Simulation summary

monoclinic scandium indium nitride (Sc3In2N5) (C2/m, No. 12), (100)-oriented surface, t_film = 18.4 Å by PET-MAD-S 1.6 (machine-learned potential) -> surface energy 2.6 J/m²
Sc3InN4 (C2/m), (010) surface, 6.4 Å film by DFT (PBE) (remark: doubtful: it includes the strain energy of another functional's geometry) -> surface energy 2.2 J/m²
CdZnSe2 (P3m1), (11-20) surface, 4.2 Å film by DFT (PBEsol) (remark: doubtful: it includes the strain energy of another functional's geometry) -> surface energy 0.3 J/m²
(11-20)-oriented rhombohedral MgSSe4Zn4 surface (R3m, No. 160), t_film = 4.0 Å by PET-OMat-S (machine-learned potential) -> surface energy 0.2 J/m²
(111)-oriented fluorite-type CoSi2 surface, t_film = 9.3 Å by DFT (PBEsol) (remark: doubtful: it includes the strain energy of another functional's geometry) -> surface energy 1.8 J/m²
MgO2 (R-3m), (11-20) surface, 6.3 Å film by DFT (PBE) (remark: doubtful: it includes the strain energy of another functional's geometry) -> surface energy 1.4 J/m²
rhombohedral yttrium aluminum oxide (YAlO3) (R-3c, No. 167), (11-20)-oriented surface, t_film = 10.6 Å by CHGNet 0.3.0 (machine-learned potential) -> surface energy 1.0 J/m²
(110)-oriented zircon-type O4PSc surface (I41/amd, No. 141), t_film = 9.4 Å by PW91 (remark: doubtful: it includes the strain energy of another functional's geometry) -> surface energy 0.8 J/m²